First-principles data

crystal; case; theory; remark; result
splitting of CH2C(O)CHN(CH2)CH2O* into co-products CH2NCHC(CH2)O* and HCHO* on the (111) face of copper; -; RPBE//rev-vdW-DF2; -; forward activation barrier from the adsorbed reactant 0.75 eV
clean TiN(100) vs. a-SiO2 with 4.1 OH/nm²; "initial uptake of (1-ethyl-1,4-cyclohexadiene)(ethylbenzene)ruthenium after the inhibitor trimethoxy(propyl)silane (100 Pa; a layer with a one-molecule gap in each cell wherever it stays), precursor partial pressure 10 Pa"; transition-state theory on r2SCAN+rVV10 (no better than guessing on published processes); "this method missed its lab check on sticking probabilities; first steps on ideal surfaces, not a film's selectivity; one patch of a glass that a learned potential made; the limits are for a further step that takes 1 s or no time; the reference surface relaxed to a lower form; the slab has a lower form; this approach missed its lab check on selectivity; uptake on SiO2 is rough; uptake on TiN(100) may be too low"; "lower limit of log10 of the uptake rate on TiN(100) over that on SiO2 at 150 °C -5.4; lower limit of log10 of the uptake rate on TiN(100) over that on SiO2 at 250 °C -6.6; lower limit of log10 of the uptake rate on TiN(100) over that on SiO2 at 350 °C -5.7; upper end of the estimated range of log10 of the TiN(100)-to-SiO2 uptake rate ratio at 150 °C -1.0; upper end of the estimated range of log10 of the TiN(100)-to-SiO2 uptake rate ratio at 250 °C 0.6; upper end of the estimated range of log10 of the TiN(100)-to-SiO2 uptake rate ratio at 350 °C 1.9"